[r²SCAN] SrLa₄PtSi₄ in Cmcm, orthorhombic: ΔE_f = -0.8 eV/atom